First-principles data

B3LYP-D4/C-PCM gives the second transition state in the aqueous cleavage of the Si-O bond of Si(NH2)3-OSiH3 (a cluster model of silicon oxynitride) by H2F3⁻ (3 further explicit waters, etchant at 1 mol/L, associative path; at this point: 2 H transfers) a Si-O distance (bond to the leaving group) of 1.684 Å and a magnitude of the imaginary frequency of 1014 cm-1.
B3LYP-D4/C-PCM predicts that the intermediate in the aqueous cleavage of the Si-O bond of Si(OH)3-OH by OH⁻ (2 further explicit waters, etchant at 1 mol/L, associative path; at this point: adduct) has a Si-O distance (bond to the leaving group) of 1.769 Å.
B3LYP-D4/C-PCM gives the second transition state in the aqueous cleavage of the Si-O bond of Si(OH)3-OPO(OH)2 (a cluster model of phosphosilicate glass) by HO2⁻ (keeping its O-O bond) (3 further explicit waters, etchant at 1 mol/L, associative path; at this point: Si-O breaks) a Si-O distance (bond to the leaving group) of 2.229 Å and a magnitude of the imaginary frequency of 133 cm-1.
B3LYP-D4/C-PCM gives the intermediate in the aqueous cleavage of the Si-O bond of Si(OSi(OH)3)(OH)2-OSi(OH)3 (a cluster model of SiO2) by water (helped by H3PO4) (3 further explicit waters, etchant at 1 mol/L, associative path; at this point: adduct) a Si-O distance (bond to the leaving group) of 1.643 Å.